DD-RSH-CAM gives interstitial Ar in monoclinic hafnium oxide (remark: the carriers may be the host's own; a lower state may be missing; this method missed its lab check) an E(2+/0) - E_VBM of 2.35 eV, an E_CBM - E(2+/0) of 4.43 eV, an E(0/-) - E_VBM of 6.21 eV and an E_CBM - E(0/-) of 0.57 eV.
G₀W₀@r2SCAN + r2SCAN relaxation energies gives Zr-site Li in ferroelectric orthorhombic zirconia (remark: a charge may not be stable; the host's gap may be too narrow; the carriers probably lie mostly on the host's atoms; a doubtful quasiparticle; not converged with the cell's size; not checked against measurements) an E(0/-) - E_VBM of 0.68 eV.
hybrid DFT (HSE06) gives a native O interstitial in bixbyite yttrium oxide (in its lowest form at each charge) (remark: not checked against measurements) an E(+/0) - E_VBM of 0.80 eV, a pressure coefficient of ε(+1/0) − EV of -8 meV/GPa and a rate of change with pressure of EC − ET for the (+1/0) level of 37 meV/GPa.
r2SCAN with HSE06 band edges gives interstitial Al in 3C-silicon carbide (remark: a lower state may be missing; an unsure finite-size correction) an E(3+/2+) - E_VBM of 1.69 eV and an E_CBM - E(3+/2+) of 0.53 eV.
r2SCAN with HSE06 band edges + a polaron self-interaction correction predicts that B-site Hf in Al7BN8 (Cm, #8) (an ordered alloy) (remark: spin-orbit coupling matters here, and is left out; less sure for a partly filled d or f shell; the host's gap may be too narrow; this method missed its lab check) has an E(+/0) - E_VBM of 4.16 eV and an E_CBM - E(+/0) of 0.92 eV.
rev-vdW-DF2 predicts that Pt-substitutional Cu in freestanding ML 1T-PtSe2 (remark: such values missed their lab check) has an E(+/0) - E_VBM of -0.08 eV, an E_CBM - E(+/0) of 1.38 eV, a Fermi-level position of the +1/0 charge-state transition, with the vacuum level as zero of -5.94 eV, an E(0/-) - E_VBM of 0.94 eV, an E_CBM - E(0/-) of 0.36 eV and a Fermi-level position of the 0/-1 charge-state transition, with the vacuum level as zero of -4.92 eV.
DD-RSH-CAM gives In-site Ba in zinc-blende indium arsenide (F-43m, #216) (remark: not converged with the cell's size; spin-orbit coupling matters here, and is left out; this method missed its lab check) an E(+/0) - E_VBM of 0.30 eV and an E_CBM - E(+/0) of 0.23 eV.
G₀W₀@r2SCAN + r2SCAN relaxation energies predicts that Mg-site Ta in sellaite (magnesium fluoride) (remark: spin-orbit coupling matters here, and is left out; less sure for a partly filled d or f shell; an unsure finite-size correction; the host's gap may be too narrow; not converged with the cell's size; not checked against measurements) has an E(3+/2+) - E_VBM of 4.50 eV.
hybrid DFT (HSE06) gives coplanar P_S–V_S defect pair in 2D 2H-MoS2 (free-standing monolayer) (remark: such values missed their lab check) an E(-/2-) - E_VBM of 2.64 eV, an E_CBM - E(-/2-) of -0.42 eV and a Fermi-level position of the -1/-2 charge-state transition, with the vacuum level as zero of -3.74 eV.
r2SCAN with HSE06 band edges gives interstitial Cu in YAG (YAG) (Ia-3d, #230) (remark: a lower state may be missing; less sure for a partly filled d or f shell; the host's gap may be too narrow) an E(2+/+) - E_VBM of 2.00 eV and an E_CBM - E(2+/+) of 4.25 eV.
G₀W₀@r2SCAN + r2SCAN+rVV10 relaxation energies predicts that interstitial B in 2H-tungsten disulfide (remark: a lower state may be missing; a charge may not be stable; not converged with the cell's size; not checked against measurements) has an E(+/0) - E_VBM of 0.35 eV and an E(0/-) - E_VBM of 0.62 eV.
r2SCAN with HSE06 band edges predicts that Ga-site W in hexagonal gallium nitride (remark: spin-orbit coupling matters here, and is left out; less sure for a partly filled d or f shell; an unsure finite-size correction; the host's gap may be too narrow) has an E(3+/2+) - E_VBM of 1.51 eV and an E_CBM - E(3+/2+) of 1.70 eV.
HISS predicts that Ir on Si's site in beta-Si3N4 (P63/m) (net spin 1 μB at charge 0 and 2 μB at charge -1) (remark: the spin is unsure; this method missed its lab check) has an E(0/-) - E_VBM of 3.09 eV and an E_CBM - E(0/-) of 3.53 eV.
DD-r2SCAN gives a Si monovacancy in zinc-blende SiGe (an ordered alloy, net spin 2 μB at charge 0 and 3 μB at charge -1, in a metastable form at charge 0) (remark: the spin is unsure) an E(0/-) - E_VBM of 0.33 eV and an E_CBM - E(0/-) of 0.77 eV.
G₀W₀@r2SCAN + r2SCAN relaxation energies gives Ca-site Sn in fluorite calcium fluoride (remark: the host's gap may be too narrow; not converged with the cell's size; not checked against measurements) an E(2+/0) - E_VBM of 5.39 eV and an E(0/2-) - E_VBM of 9.83 eV.
hybrid DFT (HSE06) predicts that interstitial Na in α-quartz silica (P3_221, #154) (net spin 0 μB at charge +1 and 1 μB at charge 0) (remark: one charge is never the lowest (negative U)) has an E(+/0) - E_VBM of 7.41 eV and an E_CBM - E(+/0) of 0.42 eV.
dielectric-dependent range-separated hybrid r2SCAN predicts that free-standing 2H-WSe2 monolayer with Se at the W site (remark: such values missed their lab check) has an E(+/0) - E_VBM of 0.47 eV, an E_CBM - E(+/0) of 2.10 eV, a Fermi-level position of the +1/0 charge-state transition, with the vacuum level as zero of -5.29 eV, an E(0/-) - E_VBM of 1.57 eV, an E_CBM - E(0/-) of 1.01 eV and a Fermi-level position of the 0/-1 charge-state transition, with the vacuum level as zero of -4.20 eV.
DD-r2SCAN predicts that In-site Hf paired with a Ga monovacancy in IGZO (P2/m, #10) (with its cations ordered, in its lowest form at each charge) (remark: not checked against measurements) has an E(-/2-) - E_VBM of 2.09 eV, a pressure coefficient of ε(-1/-2) − EV of -5 meV/GPa and a rate of change with pressure of EC − ET for the (-1/-2) level of 28 meV/GPa.
hybrid DFT (HSE06) gives interstitial H paired with interstitial H in B1 magnesium oxide (in its lowest form at each charge) (remark: the pair may not be bound; not checked against measurements) an E(0/2-) - E_VBM of 6.06 eV, a pressure coefficient of ε(0/-2) − EV of 33 meV/GPa and a rate of change with pressure of EC − ET for the (0/-2) level of 32 meV/GPa.
rev-vdW-DF2 gives a vacancy of S in free-standing monolayer GaS (remark: such values missed their lab check) an E(0/-) - E_VBM of 2.10 eV, an E_CBM - E(0/-) of 0.33 eV, a Fermi-level position of the 0/-1 charge-state transition, with the vacuum level as zero of -4.35 eV, an E(-/2-) - E_VBM of 2.82 eV, an E_CBM - E(-/2-) of -0.39 eV and a Fermi-level position of the -1/-2 charge-state transition, with the vacuum level as zero of -3.63 eV.
DD-RSH-CAM predicts that B-site Ru in hexagonal boron nitride (remark: less sure for a partly filled d or f shell) has an E(+/0) - E_VBM of 2.39 eV, an E_CBM - E(+/0) of 4.34 eV, an E(0/-) - E_VBM of 4.26 eV and an E_CBM - E(0/-) of 2.47 eV.
hybrid DFT (HSE06) predicts that an O monovacancy in rhombohedral lanthanum aluminate (in its lowest form at each charge) (remark: not checked against measurements) has an E(2+/+) - E_VBM of 3.52 eV.
hybrid DFT (HSE06) predicts that O-site N in HZO (P-1, #2) (an ordered alloy, on the 2i site with 1 Hf + 2 Zr + 1 O neighbours at a mean 2.20 Å) (remark: the host's gap may be too narrow; not checked against measurements) has an E(4+/2+) - E_VBM of 1.44 eV and an E_CBM - E(4+/2+) of 4.01 eV.
HSE06 on r2SCAN geometries predicts that an excess Na atom dissolved in methylated organosilicate (SiCOH), one –CH3 per Si (mean over cells' lowest sites) (remark: not checked against measurements; the glass is a bond-switching model) has an E(+/0) - E_VBM of 5.80 eV.
hybrid DFT (HSE06) predicts that a substitutional nitrogen impurity (N_O) in an amorphous oxide of Ga and Zn in the atomic ratio 1:1 (at an O site originally bonded to Ga at 1.92 Å, Ga at 1.96 Å, Zn at 2.00 Å, Zn at 2.21 Å) (remark: a learned potential made the glass; not checked against measurements, and a related check on crystals missed; one site in one model) has an E(+/-) - E_VBM of 1.07 eV.
DD-r2SCAN predicts that interstitial Zr in diamond cubic silicon (Fd-3m, #227) (in its lowest form at each charge) (remark: the spin is unsure) has an E(2+/+) - E_VBM of 0.21 eV, a pressure coefficient of ε(+2/+1) − EV of -13 meV/GPa and a rate of change with pressure of EC − ET for the (+2/+1) level of -4 meV/GPa. Experiment gives Si (Fd-3m) a defect level above the valence band of 0.32 eV (single crystal, for Zr, double donor, interstitial Zr, DLTS).
DFT (r2SCAN) predicts that an O monovacancy in hafnon (hafnium silicate) (in its lowest form at each charge) (remark: the spin is unsure; not checked against measurements) has an E(0/2-) - E_VBM of 5.45 eV, a pressure coefficient of ε(0/-2) − EV of 14 meV/GPa and a rate of change with pressure of EC − ET for the (0/-2) level of 11 meV/GPa.
r2SCAN+rVV10 with spin–orbit coupling predicts that the Cl adatom on free-standing monolayer SnS (puckered) (remark: one charge is never the lowest in HSE06 (negative U); such values missed their lab check) has an E(+/0) - E_VBM of 0.57 eV, an E_CBM - E(+/0) of 1.22 eV, a Fermi-level position of the +1/0 charge-state transition, with the vacuum level as zero of -4.40 eV, an E(0/-) - E_VBM of 0.64 eV, an E_CBM - E(0/-) of 1.14 eV and a Fermi-level position of the 0/-1 charge-state transition, with the vacuum level as zero of -4.32 eV.
hybrid DFT (HSE06) gives S-substitutional Bi in freestanding ML 1T-SnS2 (remark: the defect holds the carrier little better than the perfect sheet does; the same atoms are lower as another defect; a charge is only barely stable; such values missed their lab check) an E(2+/+) - E_VBM of 0.20 eV, an E_CBM - E(2+/+) of 2.33 eV and a Fermi-level position of the +2/+1 charge-state transition, with the vacuum level as zero of -7.24 eV.
r2SCAN+rVV10 with spin–orbit coupling gives Sn on In's site beside a vacancy of Se in free-standing monolayer InSe (remark: such values missed their lab check) an E(0/-) - E_VBM of 1.51 eV, an E_CBM - E(0/-) of 0.54 eV and a Fermi-level position of the 0/-1 charge-state transition, with the vacuum level as zero of -4.73 eV.
hybrid DFT (HSE06) predicts that S-site C in wurtzite cadmium sulfide (P6_3mc, #186) (remark: a charge may not be stable) has an E(-/2-) - E_VBM of 2.01 eV and an E_CBM - E(-/2-) of 0.21 eV.
hybrid DFT (HSE06) predicts that Li on C's site in C (Fd-3m) (remark: the host's gap may be too narrow) has an E(2-/3-) - E_VBM of 4.34 eV and an E_CBM - E(2-/3-) of 0.96 eV.